Simulation summary

## Ag2BAsS4 (Pmn2_1)
r2SCAN results
hole mass (along c): 0.42 m_e
hole mass (along b): 2.5 m_e
hole mass (along a): 3.3 m_e